Calculated properties

Task: estimate the optB88-vdW result for a 2D form of Mo2SeTe3 (uniaxial strain of -0.5% in the sheet plane, transverse to the shortest primitive vector).
Answer: computed direct band gap 1.256 eV

Task: estimate the r2SCAN+rVV10 result for SnCdS2 (P-6m2) (remark: doubtful: it includes the strain energy of another functional's geometry).
Answer: formation energy -0.37 eV/atom

Task: estimate the PBEsol result for Nb2TaN3 (P3m1).
Answer: average DOS within approximately ±0.4 eV of the Fermi level 0.314 states/eV per atom

Task: estimate the PBE result for TiZrO4 (P-4m2) (at 4 GPa) (remark: doubtful).
Answer: average electron effective mass 1.04 m0

Task: estimate the r2SCAN result for Al4P2AsSb (P-42m).
Answer: lowest q = 0 optical phonon frequency ν_opt (minus sign if imaginary) 97.43 cm^-1

Task: estimate the r2SCAN result for IrMgSr2O6 (Fm-3m) (biaxial ε_∥ = -3.6%, (001) plane) (remark: not the ground state).
Answer: total magnetic moment per atom 0.29 μ_B/atom

Q: What does r2SCAN give for BiGaO4 (P3121) (biaxial ε_∥ = +1.5%, (0001) plane)?
A: The computed direct band gap is 1.353 eV.

Q: What does CHGNet 0.3.0 (machine-learned potential) give for beta-ZnP2O6 (uniaxial strain ε = +1% along [100])?
A: The elastic strain energy is 0.259 meV/atom and the tension-positive uniaxial stress is 0.596 GPa.